Formula	Symmetry	System	Method	Remark	Result
BaCdPt	P4/nmm	-	DFT-r2SCAN	doubtful	density of states within about 0.2 eV of the Fermi level 0.275 states/eV per atom
Pu2Co	P-62m	-	PBEsol+SOC	-	density of states within about 0.2 eV of the Fermi level 3.451 states/eV per atom; largest spin moment on one atom 4.619 μB; largest orbital moment on one atom, in size 2.234 μB
BaVS3	Cmc21	-	WC	-	density of states within about 0.2 eV of the Fermi level 0.574 states/eV per atom; spin polarisation near the Fermi level 80.06 %; largest spin moment on one atom 0.593 μB
ordered Ca3Al0.5Ga0.5O	Fm-3m	-	LAK	-	density of states within about 0.2 eV of the Fermi level 0.627 states/eV per atom
WSnSeS3	-	sheet	DFT (LDA)	-	density of states within about 0.2 eV of the Fermi level 0.279 states/eV per atom
W2CoAl3	R-3m	biaxially strained by +1.5% in the (0001) plane	MGGAC	-	density of states within about 0.2 eV of the Fermi level 0.287 states/eV per atom
Ta2WN3	P-6	-	DFT-PBEsol	-	density of states within about 0.2 eV of the Fermi level 0.372 states/eV per atom
TaCo2Ni	I-4m2	sheared by +4.5% between the [100] and [001] axes	SOGGA	-	density of states within about 0.2 eV of the Fermi level 0.865 states/eV per atom; mean Fermi velocity 2.244 10⁵ m/s; spin polarisation near the Fermi level -50.22 %; largest spin moment on one atom 0.957 μB